Simulation summary

V_O–F complex near the a-La₂O₃/a-SiO₂ interface, a-La₂O₃ side of interface 1, d = 1.8 Å by TASK (remark: one site in one model; the glass itself may hold the carrier; includes a wider rearrangement of the stack; the same calculation in HSE06 missed its lab check) -> +1/-1 CTL referenced to the VBM of amorphous La₂O₃ 3.98 eV